Calculated properties

formula & symmetry & case & method & remark & result \\
\hline
hexagonal PdLa$_{2}$As$_{2}$ & No. 194 & - & DFT-r2SCAN & - & reflectivity R(λ = 589 nm) 36.60 %; real part of the complex refractive index at 589 nm 3.128; absorption index k at 589 nm 1.641; real part of the complex refractive index at 193 nm 1.810; absorption index k at 193 nm 2.149 \\
Cr2Pt2AgAu3 & Fmmm & - & DFT-HSE06 & - & longitudinal sound velocity v$_{l}$ (polycrystalline) 3.701 km/s; transverse acoustic velocity v$_{T}$ in polycrystalline form 1.705 km/s; θ$_{D}$^el 225.4 K \\
monoclinic Ta$_{2}$NiSe$_{6}$ & No. 12 & at 1 GPa & rVV10 & - & density of states N(E) averaged over approximately E$_{F}$ ± 0.2 eV 0.201 states/eV per atom \\
tetragonal Cr$_{8}$Mo & No. 139 & - & TPSS & - & theoretical band gap E$_{g}$ 0.00 eV \\
K2ZnCl2Br2 & I4/mmm, no. 139 & cell parameters taken from K2CdCl2Br2 & SCAN & doubtful & orientationally averaged effective hole mass (harmonic average) 2.036 m0 \\
CdSbAs & P3m1 & - & DFT (LDA) & without LO-TO splitting & ω$_{max}$(Γ) 165 cm⁻¹ \\
hexagonal SnCuHf & No. 194 & - & PET-OMat-S (machine-learned potential) & - & θ$_{D}$^el 276.9 K \\
orthorhombic ordered Sn$_{2.5}$Si$_{1.5}$Pb & No. 44 & (001) in-plane biaxial strain of -0.5% & DFT-PBEsol & - & density of states N(E) averaged over approximately E$_{F}$ ± 0.2 eV 0.169 states/eV per atom; ΔE vs. the undeformed cell 0.324 meV per atom; mean in-plane stress (negative in compression) -0.308 GPa \\